{"formula": "rutile SnO2", "case": "substitutional zinc on the tin site paired with substitutional nitrogen on the oxygen site, charge +2, spin 1/2, about C1 symmetry, nucleus: Sn with 6 O at 2.03 to 2.21 Å, 3.06 Å from the atom with the most spin", "xc": "DD-PBE0 on HSE06 geometries", "remark": "the isotropic part lacks core polarization", "isotropic ¹¹⁹Sn hyperfine coupling a [MHz]": -239, "axial ¹¹⁹Sn hyperfine coupling b (A∥ = a + 2b) [MHz]": -12.9}